Simulation summary

At the r2SCAN+rVV10 level, Pb substituting for Ag in HfCo4Ag [F-43m] (1 in 4) shows a near-Fermi-level density of states (DOS, window half-width ≈ 0.4 eV) of 0.831 states/eV per atom, a spin polarisation near the Fermi level of -52.12 %, a net magnetic moment of the simulation cell (spin only) of 23.8 μ_B and a maximum local spin moment of 1.762 μ_B.
According to rVV10, a neutral Se-on-Pd antisite (site 2 of 2) in PtPd3Se8 [C2/m] (36-atom cell) has a near-Fermi-level density of states (DOS, window half-width ≈ 0.4 eV) of 0.396 states/eV per atom.